Compound  Symmetry  Method  Result
CaY₂Po₄  P2/m  r²SCAN+rVV10  mean Bader basin volume (Ca) 15.1 Å³; mean Bader basin volume (Y) 17.2 Å³; mean Bader basin volume (Po) 51.2 Å³
HfTiFe₂Ir₂Al₂  P4̄m2  r2SCAN  mean Bader basin volume (Hf) 11.6 Å³; mean Bader basin volume (Ti) 8.7 Å³; mean Bader basin volume (Fe) 14.3 Å³; mean Bader basin volume (Ir) 25.3 Å³; mean Bader basin volume (Al) 5.6 Å³
monazite TbPO₄  -  r2SCAN  mean Bader basin volume (Tb) 13.4 Å³; mean Bader basin volume (P) 2.7 Å³; mean Bader basin volume (O) 13.1 Å³
Y₂RuGa₃  R3̄m  r2SCAN  mean Bader basin volume (Y) 15.8 Å³; mean Bader basin volume (Ru) 22.4 Å³; mean Bader basin volume (Ga) 19.1 Å³
KLiInCl₅  C2/c  r²SCAN+rVV10  mean Bader basin volume (K) 21.9 Å³; mean Bader basin volume (Li) 3.7 Å³; mean Bader basin volume (In) 13.6 Å³; mean Bader basin volume (Cl) 33.8 Å³
AgCuPd₂F₈  C2/m  r²SCAN+U  mean Bader basin volume (Ag) 17.6 Å³; mean Bader basin volume (Cu) 9.1 Å³; mean Bader basin volume (Pd) 15.2 Å³; mean Bader basin volume (F) 13.2 Å³
Ta2Nb4Mo  P-1  r2SCAN  mean Bader basin volume (Ta) 18.2 Å³; mean Bader basin volume (Nb) 17.1 Å³; mean Bader basin volume (Mo) 18.7 Å³
Ni₃CuGa₂  P3̄m1  r2SCAN  mean Bader basin volume (Ni) 11.7 Å³; mean Bader basin volume (Cu) 11.0 Å³; mean Bader basin volume (Ga) 11.6 Å³
AgTeO4  Cccm  r2SCAN  mean Bader basin volume (Ag) 18.2 Å³; mean Bader basin volume (Te) 9.0 Å³; mean Bader basin volume (O) 15.0 Å³
Ca6GaSb2  P-62m  r²SCAN+rVV10  mean Bader basin volume (Ca) 17.2 Å³; mean Bader basin volume (Ga) 57.8 Å³; mean Bader basin volume (Sb) 56.5 Å³
Hf₄ZrRh₅  P4/mmm  r2SCAN  mean Bader basin volume (Hf) 13.1 Å³; mean Bader basin volume (Zr) 14.8 Å³; mean Bader basin volume (Rh) 21.3 Å³
Y₄IrGe₃  Pmm2  r2SCAN  mean Bader basin volume (Y) 16.5 Å³; mean Bader basin volume (Ir) 31.3 Å³; mean Bader basin volume (Ge) 27.7 Å³
Zr₄NbIn₃  I4/mcm  r2SCAN  mean Bader basin volume (Zr) 18.4 Å³; mean Bader basin volume (Nb) 20.5 Å³; mean Bader basin volume (In) 27.3 Å³
La₃Pd₈Cu  R3m  r2SCAN  mean Bader basin volume (La) 20.6 Å³; mean Bader basin volume (Pd) 18.9 Å³; mean Bader basin volume (Cu) 17.3 Å³
GaHf₄S₈  F4̄3m  r2SCAN  mean Bader basin volume (Ga) 15.1 Å³; mean Bader basin volume (Hf) 12.7 Å³; mean Bader basin volume (S) 27.0 Å³
BaSn₂  P3̄m1  r2SCAN  mean Bader basin volume (Ba) 30.5 Å³; mean Bader basin volume (Sn) 38.7 Å³